Simulation summary

monoclinic ordered NbAs0.375P0.625 (Cm, No. 8), under biaxial strain of +1% in the (001) plane | r2SCAN | volume: 16.8 Å³/atom
orthorhombic GaAl2As3 (Imm2, No. 44), P = 3 GPa | GFN1-xTB (tight binding) | volume: 21.5 Å³/atom
hexagonal ordered W0.75Mo0.25Se2 (P6_3/mmc, No. 194) | GFN1-xTB (tight binding) | volume: 19.0 Å³/atom
InB5N4P2 (Amm2) | rev-vdW-DF2 | volume: 12.6 Å³/atom